Task: estimate the DFT-LDA result for AgAlCuZn (F-43m, cubic).
Answer: electronic DOS in a window of about ±0.2 eV centered on the Fermi energy 0.174 states/eV per atom and Fermi velocity averaged over the Fermi surface 14.67 10⁵ m/s

Task: estimate the r²SCAN+D3(BJ) result for Zr2SSeTe2 (Pm).
Answer: lowest optical phonon frequency at Γ (imaginary shown as negative) 75.48 cm^-1

Q: What does r²SCAN give for Ca3YLu2Co6 (Cmmm)?
A: The volume per atom is 18 A^3/atom.

Q: What does GGA-PBEsol give for Ir2Mg2P (P4/mbm, tetragonal)?
A: The lowest optical phonon frequency at Γ (imaginary shown as negative) is -191.7 cm^-1.

Task: estimate the r²SCAN result for Pt2NiCuAl2 (R3m) (+4.5% shear strain between [1-100] and [11-20]) (remark: without LO-TO splitting).
Answer: highest optical phonon frequency at Γ 332 cm^-1

Q: What does PET-OMAD-S (machine-learned potential) give for Cd2Hg2MgS5 (Imm2, orthorhombic)?
A: The lowest optical phonon frequency at Γ (imaginary shown as negative) is 21.68 cm^-1, the average lattice thermal conductivity at 300 K is 1.606 W/(m·K) and the average lattice thermal conductivity of the isotopically pure crystal at 300 K is 1.629 W/(m·K).

Task: estimate the GGA-PBEsol result for CGeSc2Ti (P4/mmm, tetragonal).
Answer: E_f -0.7 eV atom⁻¹

Task: estimate the r²SCAN result for Br4Cs4FrH (I4/m, tetragonal).
Answer: density 3.808 g/cc, mean nearest-neighbour distance 3.492 Å, unit cell dimension a 11.39 Å, lattice parameter c 7.228 Å, mean interatomic distance between francium and its 6 nearest neighbouring atoms 3.629 Å and mean interatomic distance between cesium and its 6 nearest neighbouring atoms 3.606 Å

In experiments on LuPO4 (I41/amd), the band gap is 8.27 eV (approximate value).
Q: What does MGGAC give for LuPO4 (P4/nbm)?
A: The calculated E_g is 5.3 eV.

Task: estimate the SOGGA11 result for InZr5 (Cmmm, orthorhombic).
Answer: volume per atom 23 A^3/atom

Task: estimate the r²SCAN result for LiPt2Zn3Zr3 (P-62m, hexagonal).
Answer: density 9.286 g/cc, mean nearest-neighbour distance 2.646 Å, unit cell dimension a 7.217 Å, lattice parameter c 3.436 Å and mean Li-site bond distance (CN = 9) 2.667 Å

Q: What does HSE06+D3(BJ) give for AgH2N (P-42_1m, tetragonal)?
A: The calculated lowest direct bandgap is 1.423 eV and the m_h* (harmonic average over directions) is 1.915 mₑ.

Task: estimate the DFT-LDA result for CoMo2Rh (Pmmm, orthorhombic) (remark: doubtful: it includes the strain energy of another functional's geometry).
Answer: E_f -0.1 eV atom⁻¹

Q: What does r²SCAN+D3(BJ) give for Ba2LiNS (P4/mmm, tetragonal)?
A: The electronic DOS in a window of about ±0.2 eV centered on the Fermi energy is 0.096 states/eV per atom.

Task: estimate the HSE result for FeNb2Ta2 (I4/mmm, tetragonal).
Answer: volume per atom 17 A^3/atom

Q: What does GGA-PBEsol give for half-Heusler GeHfPt?
A: The volume per atom is 19 A^3/atom.